First-principles data

[scalar-relativistic r²SCAN] isolated neutral Be–Cs diatomic system, lowest state found, referenced to the free atoms (remark: not checked against measurements): interaction energy (0.125 Å apart) = 9999.4 eV, interaction energy (0.15 Å apart) = 7306.3 eV, interaction energy (0.2 Å apart) = 4292.3 eV, interaction energy (0.25 Å apart) = 2694.0 eV, interaction energy (0.3 Å apart) = 1783.2 eV, interaction energy (0.35 Å apart) = 1243.0 eV
[DFT-HSE06] diamond cubic Si [Fd-3m], interstitial N, charge 0, spin 1/2, about Cs symmetry, nucleus: Si with 4 Si at 2.33 to 2.36 Å, 3.72 Å from the atom with the most spin, mean of 2 alike (remark: the isotropic part lacks core polarization): isotropic ²⁹Si hyperfine coupling a = -24.6 MHz, axial ²⁹Si hyperfine coupling b (A∥ = a + 2b) = -3.35 MHz
[r²SCAN+rVV10] monoclinic (P21/c) HfO2 with Dy on 18.8% of the cation sites and compensating vacancies on 4.69% of the O sites, stress-free, one quasi-random Hf26Dy6O61 cell: density = 9.675 g/cm³, effective polar phonon frequency = 332 cm-1
[DFT-r2SCAN] potassium in place of an titanium atom in amorphous Ti₄₂C₁₇N₄₁, averaged over sites (remark: not checked against measurements; a learned potential made the glass; only 1 site gave a value; sites were chosen for an easy hop of the host's atom): barrier to hop into a neighbouring Ti vacancy = 1.73 eV
[DFT-HSE06] single N-for-O substitution in an amorphous oxide with cation composition In:Ga:Zn = 3:2:1, O site coordinated by one Ga (1.91 Å), two In (2.17, 2.21 Å) and one Zn (2.24 Å) in the pristine host, Fermi level at CBM, relative to ½N₂ and ½O₂ (remark: a learned potential made the glass; not checked against measurements, and a related check on crystals missed; one site in one model): formation energy (charge +1) = 5.73 eV, formation energy (charge -1) = 3.81 eV
[BEEF-vdW on rev-vdW-DF2 geometries] bare Au(111), ordered monolayer of the thiol C11H24S (R-SH → RS* + ½ H2, R = undecyl), 5.49 molecules per nm², 2 per cell (remark: this kind of calculation missed its lab check; without the metal adatoms that real thiolates bind; such changes were mostly too negative; without the herringbone reconstruction): change in work function on coating = -1.27 eV
[r²SCAN-D4/SMD//B3LYP-D4] Si-N bond scission by aqueous HF in Si(OH)₃-NHSi(OH)₃ (a model cluster for Si3N4), 1 M etchant, 3 more waters treated explicitly, associative channel (remark: this method missed its lab check): Gibbs energy of the reactant complex relative to the separated reactants (25 °C) = 8.8 kJ/mol, Gibbs energy of the first transition state relative to the separated reactants (Si-F forms, 25 °C) = 35.1 kJ/mol, Gibbs energy of the intermediate relative to the separated reactants (adduct, 25 °C) = -19.0 kJ/mol, Gibbs energy of the second transition state relative to the separated reactants (Si-N breaks, 25 °C) = -11.2 kJ/mol, Gibbs energy of the product complex relative to the separated reactants (25 °C) = -50.8 kJ/mol
[r²SCAN+rVV10//rev-vdW-DF2] the reaction acac* + HCOOH* → Hacac* + HCOO* on Ni(111), Hacac: acetylacetone (enol), acac: acetylacetonate (remark: the same calculation in rev-vdW-DF2 missed its lab check; the top lies below the separated reactants or products): activation barrier from the separately adsorbed reactants = -0.14 eV
[PBE0-D3(BJ)] the gas-phase reaction SiCpH3 → SiCpH2 + H: bond dissociation enthalpy at 298 K = 361.9 kJ/mol, reaction entropy at 298 K and 1 bar = 123 J/(mol K)
[B2GP-PLYP-D3(BJ)//ωB97X-D3(BJ)] reaction CHBrI₂(g) + e⁻ → CHBrI(g) + I⁻(g) (remark: not checked against measurements): thermochemical threshold energy at 0 K = -0.98 eV
[DFT-r2SCAN] NiSi2 [Fm-3m], free-standing 1.79 nm thick (100) film, 13 atomic layers, both faces Si-terminated (remark: not checked against measurements): excess energy over the bulk crystal (0 K, surplus atoms referred to diamond Si) = 0.151 eV/atom, excess energy per nominal surface area (0 K, surplus atoms referred to diamond Si) = 1.67 J/m²
[DFT-r2SCAN] 4H-SiC, Cu substitutional on Si (Cu_Si), Si_h site, net magnetic moment 2 μB when the charge is -1 and 1 μB when it is -2: mass-weighted displacement ΔQ between the charge states (-1/-2) = 0.71 amu^½ Å, largest displacement of an atom between the charge states (-1/-2) = 0.05 Å
[PBEsol + Boltzmann transport with a constant mean free path] InPd₂La [P6₃/mmc], relaxed using the r2SCAN functional (remark: the same calculation in r2SCAN missed its lab check): apparent carrier density from the size of the mean Hall coefficient at 295 K = 3.52 ×10²² cm⁻³, Hall mobility at 295 K per nm of mean free path = 1.24 cm²/(V s)
[r²SCAN+rVV10] polar orthorhombic (Pca21) HfO2 with Al on 6.25% of the cation sites and compensating vacancies on 1.56% of the O sites, clamped to the polar phase's (001) plane at +3% biaxial strain, in its own lowest orientation, one quasi-random Hf30Al2O63 cell (remark: not checked against measurements): energy relative to the monoclinic film = 75.9 meV per formula unit
[r²SCAN+rVV10] a 2-atom Co cluster on bare θ-TaN(0001), ending in Ta, lowest form found, unreacted with the surface (remark: this method missed its lab check; the program warned about an electronic state; the slab's magnetism may be an artefact; its magnetic state differs between methods): binding energy per atom against isolated adatoms (positive if bound) = -0.05 eV, energy to detach one atom as an isolated adatom = -0.10 eV, binding energy per atom against free atoms (positive if bound) = 4.74 eV
[rev-vdW-DF2] an adlayer of atomic F on Mo(111), 1.2 nm² cell (remark: the surface itself rearranges): mean formation energy per adsorbate (17.5 per nm², against F2(g)) = -3.54 eV, mean formation energy per adsorbate (20.0 per nm², against F2(g)) = -3.46 eV
[r²SCAN+rVV10] BMe3 adsorbed on bare anatase TiO2(101), molecularly adsorbed at 0.86 per nm²: shortest bond from adsorbate H to surface Ti = 2.59 Å, largest change in B-C bond length on adsorption = 0.010 Å
[DFT-r2SCAN] amorphous phase of In-Ga-Zn-O with 1:3:2 cation stoichiometry, O atom (bonded to 1 In, 1 Ga and 1 Zn; 3.59 Å from the defect) at interstitial H (charge -1; as a hydroxyl; nearest metals Ga at 2.4 Å, Ga at 2.5 Å, Ga at 2.5 Å, Ga at 2.7 Å and In at 3.3 Å) (remark: such values missed their lab check; a learned potential made the glass; it may ionize in a larger cell; metals trap two of the electrons, and in HSE06 such forms are almost never as stable as charge +1): quadrupole coupling C_Q of ¹⁷O = -4.38 MHz, field-gradient asymmetry η = 0.65
[RPBE ΔSCF on r²SCAN+rVV10 geometries] clean NiAl(110) surface, O atom (in CO; bonded to C) of reacted Ni(CO)4 (split into C3NiO3 (on Al and Ni) and CO (on Ni)), at a coverage of 1.08/nm² (remark: its lab check passed, but had no case like this; other products may be lower): core-level O 1s binding energy (from the Fermi level, calibrated to one measured line) = 532.33 eV
[HSE06 on r²SCAN geometries] amorphous phase of In-Ga-Zn-O with 2:3:1 cation stoichiometry, O atom (bonded to 2 Ga and 1 Zn; 3.98 Å from the defect) at interstitial H (charge +1; as a hydroxyl; nearest metals Ga at 2.6 Å, Zn at 2.6 Å, Ga at 2.6 Å, Ga at 2.9 Å and Ga at 3.3 Å) (remark: such values missed their lab check; a learned potential made the glass): quadrupole coupling C_Q of ¹⁷O = -4.53 MHz
[ωB97M-V//ωB97X-D3(BJ)] gas-phase dissociation RhCp(CO)(py)⁺ → Rh(CO)(py) + Cp⁺, py: pyridine (remark: not checked against measurements): dissociation energy at 0 K = 5.36 eV
[HSE06 ΔSCF on r²SCAN geometries] amorphous phase of In-Ga-Zn-O with 1:1:2 cation stoichiometry, O atom (neighbours Ga at 1.84 Å (which has 5 O), Zn at 1.96 Å (4 O), In at 2.09 Å (6 O)), melt-quench model no. 1, without defects (remark: not checked against measurements; a learned potential made the glass): core-level O 1s binding-energy shift (relative to its element's mean in the defect-free film) = -0.27 eV
[DFT-PBEsol] single Co adatom on a pseudomorphic monolayer Co film on Cu(111) (remark: the same calculation in r2SCAN+rVV10 missed its lab check on metal adatoms; the added element's arrangement is assumed): adsorption energy from the free atom (negative if bound) = -5.055 eV
[DFT-r2SCAN] amorphous In-Ga oxide (In:Ga = 1:5), Ga atom (bonded to 4 O at 1.81 to 1.87 Å), defect-free, quenched sample 2 (remark: such values missed their lab check; a learned potential made the glass): quadrupole coupling C_Q of ⁷¹Ga = 22.1 MHz, field-gradient asymmetry η = 0.65
[r²SCAN+rVV10] MgAl₂O₄ with an amorphous structure, reaction Al-O + H2O → Al-OH + H-O of one molecule with one Al-O bond, at one 1.91 Å bond picked as typical, with the attacked Al bonded to 6 O, and the leaving O to 3 Al and 1 Mg at angles of 91°, 95° and 166° to the bond, at the transition state (remark: a learned potential made the glass; other bonds change too): Bader charge of the attacked Al = 2.50 e, Bader charge of the leaving O = -1.61 e, Bader charge of the molecule's O = -1.44 e, Bader charge of the transferred H = 0.61 e
[r²SCAN+rVV10] clean Ru(0001) surface, reaction [C4H9O3P]H* + HfCp(NMe2)3 → [C4H9O3P]Hf(C5H5)(NMe2)2* + HNMe2 (HfCp(NMe2)3 = (cyclopentadienyl)tris(dimethylamido)hafnium) at a full inhibitor layer of butylphosphonic acid (bound by BuPO3H2 → PC4H10O3* + ½ H2; 5.7 per nm²), less one molecule per cell,, simulation cell cross-section 1.57 nm² (remark: not checked against measurements; an unconfirmed saddle; the reference layer relaxed to a lower form): transition-state energy (relative to the separated reactants) = 1.68 eV, activation barrier (from the adsorbed state) = 2.31 eV
[DFT-PBEsol] O-deficient, N-doped tetragonal Hf₀.₅Zr₀.₅O₂ (P42/nmc) with 9.38% N on anion sites and 4.69% compensating vacancies on O sites, fully relaxed, single Hf₁₆Zr₁₆O₅₅N₆ SQS (remark: not checked against measurements): shortest edge of the pseudocubic cell = 5.063 Å, middle edge of the pseudocubic cell = 5.071 Å, longest edge of the pseudocubic cell = 5.120 Å
[harmonic transition-state theory on RPBE//rev-vdW-DF2] the reaction SiHF* → SiH* + F* on Si-terminated CoSi2(111): log10 of the forward rate constant in s⁻¹ (200 °C) = 1.7, log10 of the forward rate constant in s⁻¹ (300 °C) = 3.6, log10 of the forward rate constant in s⁻¹ (400 °C) = 4.9, log10 of the backward rate constant in s⁻¹ (300 °C, per site at unit coverages) = 4.6
[DFT-r2SCAN] regular Si-Si bond near the SiO₂/Si(110) interface (model 2), 1.9 Å from interface 2 into the Si, bonds to 1 O and 3 Si (remark: one site in one model; shallow levels aren't counted): stable charge across the gap of Si = 0.00 e
[r²SCAN + transition-state theory with a kT/h prefactor] As• defect bonded to one each of Al, Ga and In near the Al₂O₃/In₀.₅Ga₀.₅As(001) (As-terminated) interface, 1.1 Å into the In0.5Ga0.5As from interface 1, the upper As-terminated (001) face of In0.5Ga0.5As against Al2O3, total charge -1, reaction: As-H + H in a bond of the channel → bare As + H2 (remark: one path at one site in one model; the bonds that change differ from those named; the H2 is bound to the site; not checked against measurements): log10 of the zero-point-corrected forward rate per second (at 125 °C) = -3.1, log10 of the zero-point-corrected forward rate per second (at 400 °C) = 3.7
[HSE06 ΔSCF on r²SCAN+rVV10 geometries] bare amorphous Al₂O₃ substrate, surface O atom (bonded to 3 Al; 3.2 Å below the adsorbate-free surface's top heavy atom) beside reacted HF (split into F (on Al) and H (on O)), at a coverage of 0.90/nm² (remark: its lab check passed, but had no case like this; one small patch, and a learned potential made the glass; other products may be lower): core-level O 1s binding energy (from the vacuum level of the adsorbate-free surface, calibrated to one measured line) = 537.05 eV, core-level O 1s binding-energy shift (relative to the substrate's own line) = 0.22 eV
[TASK] an O vacancy with added N near the interface of amorphous HfO2 on amorphous InGa3Zn2O8, 2.5 Å into the amorphous InGa3Zn2O8 from interface 1 (remark: one site in one model; a metastable level in HSE06; includes a wider rearrangement of the stack; the same calculation in HSE06 missed its lab check): transition level above valence band of amorphous InGa3Zn2O8 (+3/+2) = 1.44 eV, transition level above valence band of amorphous InGa3Zn2O8 (+2/+1) = 1.27 eV